Calculated properties

MoTiS4 in P-6m2, No. 187, neutral missing sulfur atom (VS) (next to 3 Mo), 24-atom cell | rev-vdW-DF2 | mean outward shift of the defect site's first shell of neighbours: -0.015 Å | largest shift of a host atom: 0.084 Å
NiCo in R-3m, No. 166, neutral missing cobalt atom (VCo), 32-atom cell | DFT-r2SCAN | mean outward shift of the defect site's first shell of neighbours: -0.032 Å | largest shift of a host atom: 0.036 Å
SbVC2 in R3m, No. 160, neutral antisite antimony on the vanadium sublattice (Sb_{V}), 28-atom cell | DFT-PBE | mean outward shift of the defect site's first shell of neighbours: 0.182 Å | largest shift of a host atom: 0.199 Å
Li2NaKSe2 in P4mm, No. 99, neutral missing selenium atom (VSe) (site 2 of 2), 24-atom cell | DFT-PBE | mean outward shift of the defect site's first shell of neighbours: 0.022 Å | largest shift of a host atom: 0.175 Å